First-principles data

| crystal | symmetry | case | method | result | observed |
|---|---|---|---|---|---|
| Au2PdO4 | Cmmm | - | r2SCAN | Debye mean of the sound speeds 1.73 km/s; highest sound speed in any direction 5.56 km/s; lowest sound speed in any direction 1.08 km/s; acoustic impedance of a polycrystal 30.9 MRayl; least lattice thermal conductivity at 300 K by Cahill's model 0.61 W/(m K) | - |
| InThLa6 | Fm-3m | - | r2SCAN+rVV10 | volume 33 Å³/atom | - |
| Rh2Te3 | P6322 | - | r2SCAN | density 8.47 g/cm³; energy above competing phases 103 meV/atom; cohesive energy 3.88 eV/atom; states at Fermi level 0.62 per eV per atom | - |
| YCuSi | P63/mmc | - | r2SCAN | lowest plasma frequency of any direction 2.11 eV; highest plasma frequency of any direction 3.16 eV; root-mean-square Fermi velocity 3.62 10⁵ m/s; resistivity times mean free path 27.1 10⁻¹⁶ Ω m²; resistivity times mean free path, along the best axis 24.6 10⁻¹⁶ Ω m²; resistivity times mean free path, along the worst axis 34.0 10⁻¹⁶ Ω m² | - |
| W4LuNa5O16 | C2/m | - | r2SCAN | electronic permittivity 2.86; lowest optical vibration at Γ 31 cm⁻¹; highest vibration at Γ, with the longitudinal shift 990 cm⁻¹ | - |
| TlLa3N | Pm-3m | temperature: 1200 | PET-MAD, by classical dynamics at 300 K | linear thermal expansion at 300 K in dynamics under a universal potential 13.1 10⁻⁶/K | - |
| CdPtNb6 | Pm-3 | - | r2SCAN | density 10.09 g/cm³; cohesive energy 5.83 eV/atom; states at Fermi level 1.26 per eV per atom | - |
| chalcopyrite CdSiAs2 | - | gap: HSE06, wavelength: 589, thickness: 500 | r2SCAN+rVV10 with independent particles and HSE06's gap, where absorption reaches 1 per μm | photon energy at which absorption reaches 1 per μm 1.77 eV | - |
| half-Heusler NiMgSb | - | - | isotropic Eliashberg theory in PBEsol | superconducting temperature by isotropic Eliashberg theory 0.0 K | - |
| kotoite-type Cd3B2O6 | - | - | r2SCAN | density-of-states mass of the electrons 0.38 mₑ; electron mass in the lightest direction 0.37 mₑ; electron mass in the heaviest direction 0.40 mₑ; electrons' distance to the next band at their edge 2.14 eV; density-of-states mass of the holes 1.77 mₑ; hole mass in the lightest direction 0.81 mₑ | - |
| InRbSi2S6 | I4/mcm | - | r2SCAN | density 2.51 g/cm³; energy above competing phases 26 meV/atom; cohesive energy 3.95 eV/atom | - |
| NbCl4 | C2/m | - | r2SCAN+rVV10 | net magnetic moment 0.0 μB/atom | - |
| ScCoAl4Si | P4/mmm | - | PBEsol | volume 15 Å³/atom | - |
| Lu4Na7Rb5F24 | P2 | compare: mixture | RPBE | volume in RPBE 18.23 Å³ per atom; formation energy in RPBE -3.186 eV per atom | - |
| GaTl2NaF6 | Fm-3m | - | r2SCAN | static dielectric constant 17 | - |
| PaThB4C2 | Pmm2 | - | PBEsol | volume 12 Å³/atom | - |
| Al6NaGe | Cmcm | - | r2SCAN+rVV10 | spin polarisation of the current, negative for the minority spin 0.0 %; root-mean-square Fermi velocity 9.54 10⁵ m/s; lowest plasma frequency of any direction 1.13 eV; resistivity times mean free path 14.1 10⁻¹⁶ Ω m²; resistivity times mean free path, along the best axis 9.5 10⁻¹⁶ Ω m²; resistivity times mean free path, along the worst axis 236.8 10⁻¹⁶ Ω m² | - |
| Ba2CsAsH2 | P-3m1 | - | HSE06 | calculated least direct gap 1.85 eV | - |
| AuRbI2Br2 | P21/c | - | r2SCAN+rVV10 | density-of-states mass of the electrons 2.91 mₑ; electron mass in the lightest direction 1.52 mₑ; electron mass in the heaviest direction 5.52 mₑ; electrons' distance to the next band at their edge 0.60 eV; density-of-states mass of the holes 6.44 mₑ; hole mass in the lightest direction 0.43 mₑ | - |
| Bi4Li2Na2K | I4/mmm | - | r2SCAN+rVV10 | net magnetic moment 0.0 μB/atom | - |
| ZrSnTe | P4/nmm | - | r2SCAN+rVV10 | density 7.68 g/cm³; energy above competing phases -51 meV/atom; cohesive energy 4.77 eV/atom; states at Fermi level 0.20 per eV per atom | density 7.826 g/cm³ (tetragonal, calculated from X-ray cell) |
| Ag3NaO2 | Ibam | - | DD-r2SCANH with spin-orbit coupling | calculated band gap 2.1 eV | - |
| KAsTe2 | R-3m | - | HSE06 | calculated least direct gap 1.62 eV | - |
| TaLiN2 | P-6m2 | - | r2SCAN+rVV10 | density 8.13 g/cm³; energy above competing phases 267 meV/atom; cohesive energy 5.94 eV/atom; states at Fermi level 0.16 per eV per atom | - |
| Mo2S3 | P21/m | - | r2SCAN+rVV10 | formation energy -0.8 eV/atom | formation enthalpy -0.802 eV/atom (298 K) |
| Nb3Te | Pm-3n | - | r2SCAN | spread of the superconducting gap over the Fermi surface in r2SCAN 35 %; coherence length without defects in r2SCAN 122 nm; London penetration depth without defects in r2SCAN 55 nm; product of λ and the phonons' mean square energy in r2SCAN 261 meV²; logarithmic mean energy of the phonons that couple in r2SCAN 18.8 meV | - |
| Li2CuP | P63/mmc | - | r2SCAN | resistivity at 300 K of a square wire 8 nm wide in r2SCAN 54.9 μΩ cm | - |
| MgRhH | I4/mmm | - | phonons alone in r2SCAN, at 300 K | mean free path of electrons at 300 K in r2SCAN 23.8 nm | - |
| Cd3Li2SiAs4 | I-42m | - | r2SCAN | formation energy -0.4 eV/atom | - |
| TlGaSe2 | I4/mcm | - | HSE06 | calculated band gap 0.9 eV | TlGaSe2 (C2/c): band gap 1.93 eV (indirect) |
| SnTh2N2S2 | R-3m | - | r2SCAN | volume 21 Å³/atom | - |
| Fe7Mn | R-3m | - | r2SCAN | root-mean-square Fermi velocity 4.38 10⁵ m/s; excess of the majority spin's squared plasma frequency over the minority's 14.2 eV² | - |